PO2F (P212121) by r²SCAN+rVV10 and r²SCAN -> stiffness matrix element C44 15.1 GPa, stiffness matrix element C55 26.5 GPa, stiffness matrix element C66 22.6 GPa